Simulation summary

Q: What does r2SCAN+SOC give for Sb at the Pd position (Sb_Pd) in TiPd2 in I4/mmm (1 in 18)?
A: The substitution energy is -0.29 eV.